Simulation summary

| crystal | space group | method | largest spin moment on one atom [μB] |
|---|---|---|---|
| K2MnH6 | Fm-3m | r²SCAN+rVV10 | 2.569 |